hexagonal CdCu in P-6m2, hexagonal | PET-OMAD-S (machine-learned potential) | E_form: 0.10 eV atom⁻¹
tetragonal Ca2AgAu3In2 in P-4m2, tetragonal | GGA-PBEsol | E_form: -0.53 eV atom⁻¹
rhombohedral Zr3Te2Se in R32, rhombohedral | HISS | Hill-averaged shear modulus GH: 71.41 GPa | E_VRH: 177.8 GPa | highest Γ-point phonon frequency of the simulation cell: 244.9 1/cm | ΔH_mix relative to ZrTe (P-6m2) and ZrSe (P-6m2): 47.15 meV atom⁻¹ | ν_VRH: 0.245 | aggregate compressional wave velocity VP: 5.301 km/s
MgLu2GeO6 in R3, -1.2% biaxial strain in the (0001) plane | r²SCAN | strain perpendicular to the (0001) plane: 1.055 %